Calculated properties

Calculations on SrGe(AsO4)2 in C2/m, no. 12 with HSE06 hybrid DFT yield a calculated direct band gap of 5.16 eV, a density of 4.55 g/cc and an energy above the convex hull of competing phases of 24 meV/atom.
Calculations on Pb3(AsO4)2 in C2 with HSE06 hybrid DFT yield a calculated direct band gap of 4.78 eV.